Within r²SCAN, AuRhY2 (space group #38) is found to have a Fermi-level DOS projected onto Y 4d orbitals (per eV per Y atom) of 0.75, a Fermi-level DOS projected onto Rh 4d orbitals (per eV per Rh atom) of 0.26 and a Fermi-level DOS projected onto Au 5d orbitals (per eV per Au atom) of 0.054.
Within r²SCAN, Ta4Rh3Pd9 (space group P-6m2) is found to have a Fermi-level DOS projected onto Ta 5d orbitals (per eV per Ta atom) of 0.50, a Fermi-level DOS projected onto Rh 4d orbitals (per eV per Rh atom) of 0.17 and a Fermi-level DOS projected onto Pd 4d orbitals (per eV per Pd atom) of 0.11.
Within r²SCAN, Pd2La4N (space group #12) is found to have a Fermi-level DOS projected onto La 5d orbitals (per eV per La atom) of 0.82, a Fermi-level DOS projected onto La 4f orbitals (per eV per La atom) of 0.075, a Fermi-level DOS projected onto Pd 4d orbitals (per eV per Pd atom) of 0.13 and a Fermi-level DOS projected onto N 2p orbitals (per eV per N atom) of 0.12.
Within r²SCAN, CuMoHf2 (space group #225) is found to have a Fermi-level DOS projected onto Hf 5d orbitals (per eV per Hf atom) of 0.67, a Fermi-level DOS projected onto Mo 4d orbitals (per eV per Mo atom) of 0.55 and a Fermi-level DOS projected onto Cu 3d orbitals (per eV per Cu atom) of 0.16.
Hf3NbC2N2 (space group R-3m) was studied in r²SCAN, where its Fermi-level DOS projected onto Hf 5d orbitals (per eV per Hf atom) equals 0.36, its Fermi-level DOS projected onto Nb 4d orbitals (per eV per Nb atom) equals 0.55, its Fermi-level DOS projected onto C 2p orbitals (per eV per C atom) equals 0.14 and its Fermi-level DOS projected onto N 2p orbitals (per eV per N atom) equals 0.11.
PtNiY2 (space group #26) was studied in r²SCAN, where its Fermi-level DOS projected onto Y 4d orbitals (per eV per Y atom) equals 0.80, its Fermi-level DOS projected onto Ni 3d orbitals (per eV per Ni atom) equals 0.31 and its Fermi-level DOS projected onto Pt 5d orbitals (per eV per Pt atom) equals 0.12.
Within r²SCAN, Pt2Y5As (space group #140) is found to have a Fermi-level DOS projected onto Y 4d orbitals (per eV per Y atom) of 0.82, a Fermi-level DOS projected onto Pt 5d orbitals (per eV per Pt atom) of 0.15, a Fermi-level DOS projected onto As 4s orbitals (per eV per As atom) of 0.018 and a Fermi-level DOS projected onto As 4p orbitals (per eV per As atom) of 0.11.
Within r²SCAN, Sn2La8Si (space group #12) is found to have a Fermi-level DOS projected onto La 5d orbitals (per eV per La atom) of 1.09, a Fermi-level DOS projected onto La 4f orbitals (per eV per La atom) of 0.12, a Fermi-level DOS projected onto Sn 5s orbitals (per eV per Sn atom) of 0.023, a Fermi-level DOS projected onto Sn 5p orbitals (per eV per Sn atom) of 0.18 and a Fermi-level DOS projected onto Si 3p orbitals (per eV per Si atom) of 0.21.
Pd2BaSi (space group #166) was studied in r²SCAN, where its Fermi-level DOS projected onto Ba 5d orbitals (per eV per Ba atom) equals 0.51, its Fermi-level DOS projected onto Pd 4d orbitals (per eV per Pd atom) equals 0.28 and its Fermi-level DOS projected onto Si 3p orbitals (per eV per Si atom) equals 0.72.
Y2Pt4GaSn3 (space group P-4m2) was studied in r²SCAN, where its Fermi-level DOS projected onto Y 4d orbitals (per eV per Y atom) equals 0.75, its Fermi-level DOS projected onto Pt 5d orbitals (per eV per Pt atom) equals 0.32, its Fermi-level DOS projected onto Ga 4s orbitals (per eV per Ga atom) equals 0.035, its Fermi-level DOS projected onto Ga 4p orbitals (per eV per Ga atom) equals 0.33, its Fermi-level DOS projected onto Sn 5s orbitals (per eV per Sn atom) equals 0.030 and its Fermi-level DOS projected onto Sn 5p orbitals (per eV per Sn atom) equals 0.36.
Within r²SCAN, Rh2Ir3Cu (space group C2/c) is found to have a Fermi-level DOS projected onto Rh 4d orbitals (per eV per Rh atom) of 1.38, a Fermi-level DOS projected onto Ir 5d orbitals (per eV per Ir atom) of 1.11 and a Fermi-level DOS projected onto Cu 3d orbitals (per eV per Cu atom) of 0.46.
Within r²SCAN, Zn3FeTi8 (space group #123) is found to have a Fermi-level DOS projected onto Ti 3d orbitals (per eV per Ti atom) of 0.84, a Fermi-level DOS projected onto Fe 3d orbitals (per eV per Fe atom) of 0.37 and a Fermi-level DOS projected onto Zn 3d orbitals (per eV per Zn atom) of 0.017.